Calculated properties

| crystal | theory | remark | result |
|---|---|---|---|
| gallium(010)/silicon nitride (101̄0) (β-silicon nitride structure) | r²SCAN+rVV10 with HSE06 band edges | - | electron barrier 3.18 eV |
| film of AlInAs₂(100) [zincblende (110)] on Cu₂CdGeTe₄(001) | r²SCAN+rVV10 | - | work of separation 0.47 J/m²; shortest distance across 2.33 Å; interface dipole -0.10 eV |
| RuSb deposited on 3C-SiC(001) | r²SCAN with HSE06 band edges | this method failed its lab check | electron barrier 0.56 eV; hole barrier 1.66 eV |
| iridium(001)/hafnium oxide (111) (baddeleyite structure) | r²SCAN+rVV10 | this method failed a lab check: a work of adhesion's change between two substrates | work of separation 1.60 J/m²; work of adhesion (at most twice the metal's surface energy) 1.60 J/m²; contact angle 123 degrees |
| hafnium oxide (010) (Pbca) covered by SrSi₆N₈(010) | r²SCAN+rVV10 with HSE06 band edges | - | valence offset (film less substrate) 1.87 eV; conduction offset (film less substrate) 0.30 eV |
| gallium(III) selenide (010) covered by Co₂MnSi(110) | r²SCAN+rVV10 with HSE06 band edges | this method failed a lab check: a barrier's change between two metals on one substrate | electron barrier 0.57 eV; hole barrier 1.49 eV |
| Pnma GdAlO3(100) on Pnma Na2S5(011) | r²SCAN+rVV10 | - | work of separation 0.41 J/m²; shortest distance across 2.34 Å; interface dipole 0.97 eV |
| NiGe on ZnS(001) | r²SCAN | - | interface energy 1.37 J/m² |